Calculated properties

Li₇Pb₂ in Cmmm, #65, -0.75% uniaxial strain along [100]
functional: DFT (r2SCAN)
density of states within about 0.4 eV of the Fermi level: 0.163 states/eV per atom

Nb₃MoS₈ in Pmm2, #25, +1% uniaxial strain along [001]
functional: rev-vdW-DF2
remark: doubtful
density of states within about 0.4 eV of the Fermi level: 0.576 states/eV per atom

W2TeCrO12 in Pmmm, on the lattice of W2TeMoO12
functional: DFT-PBEsol
remark: doubtful
density of states within about 0.4 eV of the Fermi level: 0.284 states/eV per atom

HfZrVGeO₈ in I4̄, #82
functional: DFT-PBE
density of states within about 0.4 eV of the Fermi level: 0.159 states/eV per atom
spin polarisation near the Fermi level: 98.61 %
largest spin moment on one atom: 1.023 μB

TiHf₂NbO₈ in Pmmm, #47, -1.2% biaxial strain in the (100) plane
functional: SCAN
remark: doubtful
density of states within about 0.4 eV of the Fermi level: 0.248 states/eV per atom
spin polarisation near the Fermi level: 40.02 %

HfW₃C₂ in P6₃/mmc, #194, +2% biaxial strain in the (0001) plane
functional: DFT-PBEsol
density of states within about 0.4 eV of the Fermi level: 0.767 states/eV per atom
energy relative to the unstrained cell: 13.28 meV/atom
mean in-plane stress, positive in tension: 7.652 GPa

TiTa₂NbO₈ in Cmmm, #65
functional: DFT-PBE
density of states within about 0.4 eV of the Fermi level: 0.540 states/eV per atom
spin polarisation near the Fermi level: 16.37 %
largest spin moment on one atom: 0.401 μB

SnSe₂ in Fd3̄m, #227, on the lattice of SnS2
functional: PBE+D3
remark: doubtful
density of states within about 0.4 eV of the Fermi level: 0.206 states/eV per atom

Mo2Cr2CN3 in P-3m1
functional: DFT-PBE
density of states within about 0.4 eV of the Fermi level: 0.517 states/eV per atom

Pt₂NiCu₉ in P4/mmm, #123, -3% biaxial strain in the (110) plane, other dimensions held
functional: PW91
remark: doubtful
density of states within about 0.4 eV of the Fermi level: 0.438 states/eV per atom

HfVO₄ in I4₁md, #109
functional: DFT-PBE
density of states within about 0.4 eV of the Fermi level: 0.371 states/eV per atom
spin polarisation near the Fermi level: 97.71 %
largest spin moment on one atom: 0.819 μB

TaTiO4 in Pmmm
functional: DFT-PBEsol
density of states within about 0.4 eV of the Fermi level: 0.500 states/eV per atom
spin polarisation near the Fermi level: 16.78 %
largest spin moment on one atom: 0.348 μB

VW₂NbS₈ in Pmm2, #25, -1% uniaxial strain along [100]
functional: DFT-PBE
density of states within about 0.4 eV of the Fermi level: 0.300 states/eV per atom
spin polarisation near the Fermi level: -13.71 %

WTiV₂O₈ in P2/m, #10, +3% uniaxial strain along [001]
functional: DFT-PBE
density of states within about 0.4 eV of the Fermi level: 0.458 states/eV per atom
spin polarisation near the Fermi level: 77.88 %
largest spin moment on one atom: 1.396 μB
energy relative to the unstrained cell: 4.548 meV/atom
uniaxial stress, positive in tension: 4.905 GPa

W3ReS8 in P-6m2
functional: GFN1-xTB (tight binding)
remark: doubtful: it relaxed to a cell whose proportions differ from the given one's by over 8%
density of states within about 0.4 eV of the Fermi level: 0.193 states/eV per atom

Cr₂WHfN₄ in P3m1, #156, -3% biaxial strain in the (0001) plane
functional: DFT (r2SCAN)
remark: doubtful
density of states within about 0.4 eV of the Fermi level: 0.468 states/eV per atom
energy relative to the unstrained cell: 38.08 meV/atom
mean in-plane stress, positive in tension: -21.88 GPa